Simulation summary

At the r2SCAN level, GdRhZn in Pnma shows a density of states at the Fermi level of 0.47 per eV per atom. At the r2SCAN level, In7Sn4Bi in C2/m shows a density of states at the Fermi level of 0.46 per eV per atom. According to r2SCAN, Y2Cu16Zn in R3m, No. 160 has a density of states at the Fermi level of 0.44 per eV per atom. At the r2SCAN level, MgIn8Ga2 in Cmmm, No. 65 shows a density of states at the Fermi level of 0.47 per eV per atom. According to r2SCAN, Co6AuP4 in P-6m2, No. 187 has a density of states at the Fermi level of 0.27 per eV per atom. According to r2SCAN+rVV10, Cs5PtSb2 in R-3m, No. 166 has a density of states at the Fermi level of 0.56 per eV per atom. According to r2SCAN, Ti5TaRu6 in Immm, No. 71 has a density of states at the Fermi level of 0.24 per eV per atom. According to r2SCAN, UFeAs2 in P4/nmm, No. 129 has a density of states at the Fermi level of 0.23 per eV per atom.